Computed values

Al2O3/Al0.25Ga0.75N(0001) stack, interstitial H (charge +1; 0.7 Å into the amorphous Al2O3 from the interface at the Ga face (0001) of Al0.25Ga0.75N; nearest its centre are H at 0.0 Å, H at 0.8 Å and O at 2.2 Å) in a stack by PBEsol on HSE06 geometries (remark: atoms' shifts narrowly missed their lab check; one small model of the interface; the glass has partly ordered; a bond of the stack has broken) => initial-state N 1s binding-energy shift caused by the defect (one atom 3.3 Å from the defect's centre) 0.35 eV, initial-state O 1s binding-energy shift caused by the defect (one atom 3.5 Å from the defect's centre) 0.23 eV, initial-state Al 2p binding-energy shift caused by the defect (one atom 3.5 Å from the defect's centre) 0.26 eV
SiO2 on polar GaN surfaces, N vacancy with added F (charge +2; 1.4 Å into the GaN from the interface at the Ga face (0001) of GaN; nearest its centre are F at 0.0 Å, Ga at 2.1 Å and Ga at 2.1 Å) in a stack by PBEsol on HSE06 geometries (remark: atoms' shifts narrowly missed their lab check; one small model of the interface) => initial-state N 1s binding-energy shift caused by the defect (one atom 3.4 Å from the defect's centre, the higher in value of 2 sorts there) 0.98 eV, initial-state Ga 2p binding-energy shift caused by the defect (one atom 3.4 Å from the defect's centre) 1.04 eV